First-principles data

With PBEsol, we obtain for a two-dimensional (2D) nanosheet of SnGeBi4Te8 a valence band maximum below the vacuum level of 5.05 eV.

Calculations on a sheet of InSe (+1.5% biaxial strain in its plane) with PBEsol yield a valence band maximum below the vacuum level of 5.92 eV.

With HSE06@PBE, we obtain for a sheet of SbInSe2Te (remark: doubtful) a valence band maximum below the vacuum level of 5.36 eV.

Calculations on a two-dimensional (2D) nanosheet of ZrPtS2Se2 (uniaxial ΔL/L_0 = +1.5% along the in-plane direction orthogonal to a shortest lattice vector) with revPBE (remark: doubtful) yield a valence band maximum below the vacuum level of 5.29 eV.

Calculations on a two-dimensional (2D) nanosheet of WMoO6 (biaxial strain ε_∥ = +4.5%) with r2SCAN (remark: doubtful) yield a valence band maximum below the vacuum level of 9.40 eV.

With LDA, we obtain for a sheet of PtSSe (remark: doubtful) a valence band maximum below the vacuum level of 6.51 eV.

With PBE, we obtain for a two-dimensional (2D) nanosheet of HfZrN2I2 (remark: doubtful) a valence band maximum below the vacuum level of 4.76 eV.

With HSE06, we obtain for a two-dimensional (2D) nanosheet of GeSb2Te4 (remark: doubtful: the step to a band edge, which was taken from another method's bands, may not hold here) a valence band maximum below the vacuum level of 4.59 eV.

With LDA, we obtain for a two-dimensional (2D) nanosheet of GaTe (biaxial strain ε_∥ = +1.2%) a valence band maximum below the vacuum level of 5.48 eV.

With PBEsol, we obtain for a two-dimensional (2D) nanosheet of CdZnBr4 a valence band maximum below the vacuum level of 7.03 eV.

Calculations on a sheet of MoS2 with optB86b-vdW yield a valence band maximum below the vacuum level of 6.09 eV.

Calculations on a two-dimensional (2D) nanosheet of PtPdS4 with r2SCAN yield a valence band maximum below the vacuum level of 6.58 eV.

Calculations on a two-dimensional (2D) nanosheet of Ge2MoCrTe6 (uniaxial ΔL/L_0 = +2% along the in-plane direction orthogonal to a shortest lattice vector) with PW91 yield a valence band maximum below the vacuum level of 5.13 eV.

With HSEsol, we obtain for a two-dimensional (2D) nanosheet of SbBiSeTe2 (remark: doubtful) a valence band maximum below the vacuum level of 5.60 eV.

Calculations on a two-dimensional (2D) nanosheet of In3GaSe4 (biaxial strain ε_∥ = +4%) with PBEsol yield a valence band maximum below the vacuum level of 5.77 eV.

Calculations on a sheet of Pb2SSe with PBE (remark: doubtful) yield a valence band maximum below the vacuum level of 4.23 eV.